1. YBiCl6 (space group P4/mmm): PET-MAD-S 1.6 (machine-learned potential) volume per atom 38.1 Å3/atom
2. Ga2SeS (space group Cm): r2SCAN+D3(BJ) volume per atom 23.0 Å3/atom
3. MoWP2O10 (space group P4mm): PET-OMat-S (machine-learned potential) volume per atom 12.1 Å3/atom
4. CdHgSe2 (space group P-4m2): WC volume per atom 28.9 Å3/atom